Simulation summary

A-type lanthanum sesquioxide, native oxygen interstitial, charge -1, spin 1/2, about C2h symmetry, nucleus: La with 7 O at 2.35 to 2.72 Å, 4.82 Å from the atom with the most spin, mean of 2 alike
functional: r²SCAN on HSE06 geometries
remark: this charge is never the stable one; the isotropic part lacks core polarization
isotropic ¹³⁹La hyperfine coupling a: 45.9 MHz
axial ¹³⁹La hyperfine coupling b (A∥ = a + 2b): 8.47 MHz